Calculated properties

(11-20) In5P4Sb surface in R3m, #160, thickness t = 6.4 Å
functional: DFT (PBEsol)
average nearest-neighbor distance: 2.562 Å
separation of the film's two opposite outermost atomic planes: 5.284 Å
shortest nearest-neighbor distance: 2.513 Å

NbMo in Cmmm, (010) surface, 13.6 Å film
functional: DFT (PBEsol)
average nearest-neighbor distance: 2.721 Å
separation of the film's two opposite outermost atomic planes: 11.38 Å
shortest nearest-neighbor distance: 2.659 Å

NbW2 in P-3m1, (10-10) surface, 11.7 Å film
functional: DFT (PBEsol)
average nearest-neighbor distance: 2.640 Å
separation of the film's two opposite outermost atomic planes: 10.01 Å
shortest nearest-neighbor distance: 2.540 Å

(11-20) HfZrCN surface in R3m, #160, thickness t = 4.9 Å
functional: DFT (PBEsol)
average nearest-neighbor distance: 2.184 Å
separation of the film's two opposite outermost atomic planes: 3.297 Å
shortest nearest-neighbor distance: 2.144 Å

(010) α-V2O5 surface in Pmmn, #59, thickness t = 11.7 Å
functional: r2SCAN meta-GGA
average nearest-neighbor distance: 1.698 Å
separation of the film's two opposite outermost atomic planes: 10.16 Å
shortest nearest-neighbor distance: 1.590 Å

(11-20) PdNiAgIn2 surface in P3m1, #156, thickness t = 4.4 Å
functional: DFT (PBEsol)
average nearest-neighbor distance: 2.625 Å
separation of the film's two opposite outermost atomic planes: 2.740 Å
shortest nearest-neighbor distance: 2.586 Å

(11-20) LiPt surface in P-6m2, #187, thickness t = 8.3 Å
functional: DFT (PBE)
average nearest-neighbor distance: 2.606 Å
separation of the film's two opposite outermost atomic planes: 7.625 Å
shortest nearest-neighbor distance: 2.524 Å

HgZnBiBr in P3m1, (11-20) surface, 9.4 Å film
functional: DFT (PBE)
average nearest-neighbor distance: 2.693 Å
separation of the film's two opposite outermost atomic planes: 8.150 Å
shortest nearest-neighbor distance: 2.646 Å

(111) Cs2IrCl6 surface in Fm-3m, #225, thickness t = 5.8 Å
functional: DFT (PBEsol)
average nearest-neighbor distance: 2.586 Å
separation of the film's two opposite outermost atomic planes: 2.705 Å
shortest nearest-neighbor distance: 2.323 Å

(10-10) NbAl5 surface in P6322, #182, thickness t = 13.0 Å
functional: DFT (PBE)
average nearest-neighbor distance: 2.754 Å
separation of the film's two opposite outermost atomic planes: 11.43 Å
shortest nearest-neighbor distance: 2.686 Å

BiSbI6 in P312, #149, freestanding sheet, 1L
functional: r2SCAN+D3(BJ)
average nearest-neighbor distance: 3.043 Å
thickness between the outermost atoms: 3.592 Å
cell length a: 7.538 Å

(010) Nb2AsP surface in Pc, #7, thickness t = 19.1 Å
functional: DFT (PBEsol)
average nearest-neighbor distance: 2.519 Å
separation of the film's two opposite outermost atomic planes: 18.25 Å
shortest nearest-neighbor distance: 2.384 Å

(010) CoPtNi surface in Imm2, #44, thickness t = 7.2 Å
functional: DFT (PBEsol)
average nearest-neighbor distance: 2.472 Å
separation of the film's two opposite outermost atomic planes: 5.317 Å
shortest nearest-neighbor distance: 2.454 Å

(11-20) CaBe2As2 surface in P-3m1, #164, thickness t = 11.4 Å
functional: DFT-LDA
average nearest-neighbor distance: 2.360 Å
separation of the film's two opposite outermost atomic planes: 9.699 Å
shortest nearest-neighbor distance: 2.162 Å

(110) InGaSe2 surface in P4/mmm, #123, thickness t = 5.8 Å
functional: DFT (PBE)
average nearest-neighbor distance: 2.763 Å
separation of the film's two opposite outermost atomic planes: 3.157 Å
shortest nearest-neighbor distance: 2.712 Å

BiSbTe3 in P2/m, #10, freestanding sheet, 2-layer stack
functional: r2SCAN+D3(BJ)
average nearest-neighbor distance: 3.042 Å
thickness between the outermost atoms: 17.93 Å
mean interlayer spacing ⟨d⟩: 10.44 Å